Computed values

| compound | symmetry | system | theory | remark | result |
|---|---|---|---|---|---|
| Sr3PCl3 | Pm-3m | - | TPSSh | - | calculated smallest valence-to-conduction band gap at the same k-point 2.359 eV |
| Hf2TiSe6 | P-3m1 | - | r²SCAN+D3(BJ) | - | calculated smallest valence-to-conduction band gap at the same k-point 0.385 eV |
| Ga3NP2 | I-4m2 | -1% uniaxial strain along [001] | revPBE0 | - | calculated smallest valence-to-conduction band gap at the same k-point 1.876 eV |
| ordered Cd0.2Hg0.2Zn0.6Se | R3m | - | r2SCAN | - | calculated smallest valence-to-conduction band gap at the same k-point 0.684 eV |
| AlB3N4 | P-43m | -1.5% uniaxial strain along [111] | GLLB-SC | - | calculated smallest valence-to-conduction band gap at the same k-point 5.745 eV |
| MgSc2O4 | Cmce | - | HSE06 | - | calculated smallest valence-to-conduction band gap at the same k-point 5.256 eV |
| Al3InS6 | R3 | - | HSE06 | - | calculated smallest valence-to-conduction band gap at the same k-point 3.395 eV |
| Ba3P2O2Se6 | P-3m1 | -1.5% biaxial strain in the (0001) plane | HSE06 | - | calculated smallest valence-to-conduction band gap at the same k-point 1.921 eV |
| ordered Mg0.5Zn0.5Se0.25Te0.75 | P-4m2 | - | r²SCANh | - | calculated smallest valence-to-conduction band gap at the same k-point 2.706 eV |
| Li7O2Cl3 | I4/mmm | - | PBEsol | - | calculated smallest valence-to-conduction band gap at the same k-point 5.175 eV |
| KAsF4 | C2 | +1.5% biaxial strain in the (001) plane | GW (G0W0@r²SCAN) | - | calculated smallest valence-to-conduction band gap at the same k-point 8.593 eV |
| Cs2Ag2TiTe4 | C222 | - | OFR2 | - | calculated smallest valence-to-conduction band gap at the same k-point 1.335 eV |
| SnSi7 | Pmm2 | on the lattice of GeSi7 | HSE06 | - | calculated smallest valence-to-conduction band gap at the same k-point 0.850 eV |
| AlSiO3 | P-31m | on the lattice of InSiO3 | MS-PBEl | - | calculated smallest valence-to-conduction band gap at the same k-point 2.935 eV |
| YScAl2N4 | P4/mmm | - | HSE06 | - | calculated smallest valence-to-conduction band gap at the same k-point 1.766 eV |
| BaSiP2O8 | C2/m | at 3 GPa | optB86b-vdW | - | calculated smallest valence-to-conduction band gap at the same k-point 5.773 eV |
| Rb3AlH6 | Fm-3m | - | HSE06 | - | calculated smallest valence-to-conduction band gap at the same k-point 4.166 eV |
| HfSeH2 | R-3m | -3% biaxial strain in the (0001) plane | rVV10 | - | calculated smallest valence-to-conduction band gap at the same k-point 0.975 eV |
| cadmium diarsenide (CdAs2) | I4122 | -2.4% uniaxial strain along [110], other dimensions held | LDA | doubtful: the gap is so narrow that the bands may be crossed or inverted | calculated smallest valence-to-conduction band gap at the same k-point 0.745 eV |
| ordered Sc0.5In0.5N | R-3m | at 15 GPa | MVS | - | calculated smallest valence-to-conduction band gap at the same k-point 3.577 eV |
| YHCl2 | P63/mmc | - | PBEsol0 | - | calculated smallest valence-to-conduction band gap at the same k-point 5.860 eV |
| CaIn2SnO6 | R3 | +0.75% biaxial strain in the (10-10) plane | HISS | - | calculated smallest valence-to-conduction band gap at the same k-point 4.284 eV |
| InAlBAs3 | Pmn21 | - | HSE06 | - | calculated smallest valence-to-conduction band gap at the same k-point 1.026 eV; directionally averaged hole effective mass (harmonic mean) 0.177 m_e |
| Ba2LaSbO6 | Fm-3m | - | HSE06 | - | calculated smallest valence-to-conduction band gap at the same k-point 5.910 eV |